Calculated properties

At the r²SCAN level, hexagonal Y3AuAl3Ge2 in P-62m shows an average QTAIM charge of Y of 1.57 e, an average QTAIM charge of Au of -3.12 e, an average QTAIM charge of Al of 0.91 e and an average QTAIM charge of Ge of -2.16 e. At the r2SCAN+rVV10 level, monoclinic BiScS2 in P2/c shows an average QTAIM charge of Bi of 0.52 e, an average QTAIM charge of Sc of 1.86 e and an average QTAIM charge of S of -1.19 e. At the r²SCAN level, tetragonal YCo4 in I4/mmm shows an average QTAIM charge of Y of 1.73 e and an average QTAIM charge of Co of -0.43 e. At the r²SCAN level, cubic YMgAg2 in Fm-3m shows an average QTAIM charge of Y of 1.65 e, an average QTAIM charge of Mg of 1.47 e and an average QTAIM charge of Ag of -1.56 e. According to r²SCAN, tetragonal Zr2Cd in I4/mmm has an average QTAIM charge of Zr of 0.45 e and an average QTAIM charge of Cd of -0.83 e. At the r²SCAN level, triclinic K2B12F12·4H2O in P-1 shows an average QTAIM charge of K of 0.92 e, an average QTAIM charge of H of 0.61 e, an average QTAIM charge of B of 0.69 e, an average QTAIM charge of O of -1.21 e and an average QTAIM charge of F of -0.85 e. According to r2SCAN+rVV10, Cs2PaBr2Cl4 in C2/m has an average QTAIM charge of Cs of 0.88 e, an average QTAIM charge of Pa of 2.42 e, an average QTAIM charge of Br of -0.67 e and an average QTAIM charge of Cl of -0.71 e. At the r²SCAN level, Sc6NS5 in C2/m shows an average QTAIM charge of Sc of 1.64 e, an average QTAIM charge of N of -2.11 e and an average QTAIM charge of S of -1.55 e. According to r2SCAN+rVV10, CaGeBi in Cmcm has an average QTAIM charge of Ca of 1.38 e, an average QTAIM charge of Ge of -0.98 e and an average QTAIM charge of Bi of -0.40 e. At the r²SCAN level, orthorhombic BaCu5Al2 in Immm shows an average QTAIM charge of Ba of 1.17 e, an average QTAIM charge of Cu of -0.67 e and an average QTAIM charge of Al of 1.09 e. At the r2SCAN+rVV10 level, rhombohedral Y3Ag3ZrTe8 in R-3m shows an average QTAIM charge of Ag of 0.32 e, an average QTAIM charge of Y of 1.84 e, an average QTAIM charge of Zr of 1.86 e and an average QTAIM charge of Te of -1.04 e. According to r2SCAN+rVV10, C18H20 in P21/c has an average QTAIM charge of C of -0.02 e and an average QTAIM charge of H of 0.02 e. At the r2SCAN+rVV10 level, tetragonal SnS in P4/m shows an average QTAIM charge of Sn of 0.99 e and an average QTAIM charge of S of -0.99 e. According to r2SCAN+rVV10, rhombohedral Y8AsTe4Se3 in R-3m has an average QTAIM charge of Y of 1.66 e, an average QTAIM charge of As of -2.16 e, an average QTAIM charge of Te of -1.47 e and an average QTAIM charge of Se of -1.75 e. According to r²SCAN, CaCo2In9 in P6/mmm has an average QTAIM charge of Ca of 1.43 e, an average QTAIM charge of Co of -0.52 e and an average QTAIM charge of In of -0.04 e. At the r2SCAN+rVV10 level, rhombohedral Li2TlInCl6 in R-3 shows an average QTAIM charge of Li of 0.91 e, an average QTAIM charge of Tl of 0.80 e, an average QTAIM charge of In of 1.75 e and an average QTAIM charge of Cl of -0.73 e. According to r²SCAN, WMn5 in F-43m has an average QTAIM charge of W of -0.02 e and an average QTAIM charge of Mn of 0.00 e. According to r2SCAN+rVV10, triclinic C13H15N2O5PS in P-1 has an average QTAIM charge of C of 0.35 e, an average QTAIM charge of H of 0.11 e, an average QTAIM charge of P of 3.33 e, an average QTAIM charge of O of -1.27 e, an average QTAIM charge of N of -1.02 e and an average QTAIM charge of S of -1.08 e. At the r²SCAN level, Sc3Rh2In3 in P-62m shows an average QTAIM charge of Sc of 1.54 e, an average QTAIM charge of Rh of -1.61 e and an average QTAIM charge of In of -0.46 e. At the r²SCAN level, Sr2AgNpO6 in C2/m shows an average QTAIM charge of Ag of 1.00 e, an average QTAIM charge of Sr of 1.64 e, an average QTAIM charge of Np of 2.73 e and an average QTAIM charge of O of -1.17 e. According to r²SCAN, monoclinic Cr4Mn2Ga3C3 in C2/c has an average QTAIM charge of Cr of 1.00 e, an average QTAIM charge of Mn of 0.82 e, an average QTAIM charge of Ga of -0.36 e and an average QTAIM charge of C of -1.51 e. According to r²SCAN, monoclinic LaRuAl11 in C2/m has an average QTAIM charge of La of 1.28 e, an average QTAIM charge of Ru of -4.52 e and an average QTAIM charge of Al of 0.29 e. At the r²SCAN level, tetragonal LiCoGe in P4/nmm shows an average QTAIM charge of Li of 0.87 e, an average QTAIM charge of Co of -0.29 e and an average QTAIM charge of Ge of -0.58 e. According to r2SCAN+U+rVV10, monoclinic RbKFeCl4 in P21 has an average QTAIM charge of Rb of 0.88 e, an average QTAIM charge of K of 0.86 e, an average QTAIM charge of Fe of 1.29 e and an average QTAIM charge of Cl of -0.76 e.